First-principles data

Q: What does r²SCAN+rVV10 give for a gain peak (mostly the O-H stretch of weakly hydrogen-bonded OH bonded to Si; the 3rd highest in wavenumber of 3 such) in the infrared difference spectrum (after less before, reacting groups only, field normal to the surface, 20 cm-1 line width) of the step O-H* + MoOCl4 → O-MoOCl3* + HCl on (101)-oriented alpha-cristobalite SiO2 with 4.9 Q3 Si-OH surface sites per nm² (1.6 nm² cell) (remark: not checked against measurements; the product may have lower forms)?
A: The height-matched single-line IR intensity gained per simulation cell is 16 km/mol.